Computed values

compound, case, theory, remark, generalised configuration coordinate offset ΔQ between the +2 and +1 charge states [amu^½ Å], peak atomic displacement for the +2/+1 charge-state pair [angstrom]
diamond cubic silicon, "Al on a lattice site adjacent to interstitial Si, spin state with total moment 1 μB for defect charge +2 and 0 μB for defect charge +1", HSE06 hybrid DFT, it has rearranged away from the named sites, 0.28, 0.01